Computed values

| crystal | space group | system | expt. | method | remark | result |
|---|---|---|---|---|---|---|
| Pt2NiPdGe2Si2 | Pm | 1 + 1 superlattice | - | r²SCAN | - | density of states within about 0.4 eV of the Fermi level 0.273 states/eV per atom |
| orthorhombic WReP2 | Pmm2 | - | - | PBEsol | - | volume 14 Å³/atom |
| orthorhombic Co3Pd | Imm2 | - | - | r²SCAN+rVV10 | doubtful: it includes the strain energy of another functional's geometry | energy of formation 0.1 eV/atom |
| orthorhombic Y2Ir2MgAl | Pmma | superlattice, 1/1 stacking | - | WC | - | density of states within about 0.4 eV of the Fermi level 0.620 states/eV per atom |
| Li2TaNbO6 | R3 | 2 + 2 superlattice | - | PBE | - | calculated band gap 3.5 eV |
| tetragonal NbCr2RuC2 | P4mm | - | - | PBEsol | - | net moment 0.1 μB/atom |
| TaS2 | - | two-dimensional crystal, parallel bilayer, S-on-S stacking | - | r²SCAN+D3(BJ) | - | work function 5.1 eV |
| rhombohedral Au2Bi2PNCl2 | R3m | superlattice, 1/1 stacking | - | LDA | - | calculated band gap 0.0 eV |
| tetragonal PbSnF2I2 | P4mm | - | - | SCAN | doubtful: it includes the strain energy of another functional's geometry | energy of formation -1.5 eV/atom |
| trigonal ordered Al0.5Ga0.5As | P3m1 | superlattice, 3/3 stacking | - | PBEsol | - | volume 23 Å³/atom |
| orthorhombic Fe4Co2AgAu | Pmmm | superlattice, 1/1 stacking | - | PBEsol | doubtful: it includes the strain energy of another functional's geometry | energy of formation 0.2 eV/atom |
| K2La2BiSb | Imm2 | 1 + 1 superlattice | - | PBE | - | density of states within about 0.4 eV of the Fermi level 0.651 states/eV per atom |
| tetragonal ordered Hf0.5Ti0.5O2 | I-4m2 | superlattice, 1/1 stacking | Hf0.5Ti0.5O2 (orthorhombic, Pbcn): optical gap = 3.42 eV (film, annealed, indirect allowed transition, XPS Hf:Ti 0.38:0.62, optical absorption) | HSE03 | - | calculated band gap 3.6 eV |
| cubic SrSnO3 | Pm-3m | - | SrSnO3 (Pnma): band gap = 3.93 eV | optB86b-vdW | - | calculated band gap 1.0 eV |
| monoclinic NbMoAs2 | P21/m | - | - | PET-MAD-S 1.6 (machine-learned potential) | - | energy of formation -0.5 eV/atom |
| sederholmite (NiSe) | - | - | NiSe (phase not stated): formation enthalpy = -74.893 kJ/mol | PET-OMat-S (machine-learned potential) | - | energy of formation -0.2 eV/atom |